DFT results

With optB86b-vdW on r2SCAN geometries, we obtain for the point defect Au$_{\mathrm{Si}}$ in MoSi$_2$ (I4/mmm) (remark: not checked against measurements; may not be converged with the cell's size) a solution energy (against bulk Au and bulk Si) of 2.55 eV.

With DFT-HSE06, we obtain for H_i in amorphous In$_2$O$_3$ (Δμ = 0 relative to ½H$_2$, E$_F$ = CBM, sample 1 with 180 atoms) (remark: a learned potential made the glass; the activation energy is too high, to judge by measurements) a lowest formation energy plus long-range migration barrier (charge +1) of -0.41 eV.

With optB88-vdW//r2SCAN+rVV10, we obtain for the reaction [C4H9S]* + Hf(NMe2)4 → NMe2* + [C4H9S]Hf(NMe2)3 (Hf(NMe2)4 = tetrakis(dimethylamido)hafnium) at a full inhibitor layer of butanethiol (bound by BuSH + OH* → C4H9S* + H2O; 3.3 per nm²) on amorphous HfO$_2$ with 6.7 OH/nm² (A = 1.19 nm² per cell) (remark: not checked against measurements; one patch of a glass that a learned potential made) a reaction energy (from the separated reactants to the adsorbed products) of -0.53 eV and a reaction energy (from the separated reactants to the separated products) of 0.10 eV.

Calculations on a recoiling Al atom in Al2O3 (corundum structure, bonded to 6 O, 190-atom cell at 0 K, kicked along [1 -0.81 -0.19 -0.49], 39° from pointing at a bonded neighbour, on a line that passes 0.7 Å from the Al atom 3.1 Å ahead, one trajectory after a recoil of 56.3 eV) with r2SCAN molecular dynamics yield a number of vacant Al sites left of 1, a number of vacant O sites left of 0.00, a number of atoms left out of place (interstitial, shifted or on another element's site) of 2, a number of atoms that took a like atom's site of 0.00 and a final distance of the struck atom from its site of 1.6 Å.

With B2GP-PLYP-D3(BJ)//ωB97X-D3(BJ), we obtain for the gas-phase electron-impact dissociative ionization e + WBr$_2$ → WBr⁺ + Br + 2e (remark: not checked against measurements) a thermochemical threshold energy at 0 K of 11.72 eV.

Calculations on the SiI$_2$N(C(CH$_3$)(NCH(CH$_3$)$_2$))(CH(CH$_3$)$_2$) adsorbate on CoSi$_2$(111) with silicon termination with rev-vdW-DF2 yield a shortest bond from adsorbate N to surface Si of 1.95 Å, a shortest bond from adsorbate Si to surface Co of 2.21 Å, a shortest bond from adsorbate Si to surface Si of 2.83 Å, a longest C-C bond length within the adsorbate of 1.54 Å, a longest C-N bond length within the adsorbate of 1.50 Å and a N-Si bond length within the adsorbate of 1.83 Å.

With B2GP-PLYP-D3(BJ)//ωB97X-D3(BJ), we obtain for cleavage of the SiCl$_2$–OH bond in gas-phase SiCl$_2$(OH) (remark: not checked against measurements) a bond dissociation energy at 0 K of 3.58 eV.

Calculations on the reaction O-H* + CCTBA → O-Co2(CO)6(C6H10·H)* (CCTBA = dicobalt hexacarbonyl tert-butylacetylene) on amorphous SiO2 with 4.1 OH per nm² (1.45 nm² cell) with rev-vdW-DF2//r2SCAN+rVV10 (remark: r2SCAN+rVV10 missed its lab check on barriers; one patch of a glass that a learned potential made; the adsorbed and transition states count from slightly different forms of the surface; the reference surface relaxed to a lower form; the slab has a lower form) yield an activation barrier (from the adsorbed state) of 1.36 eV.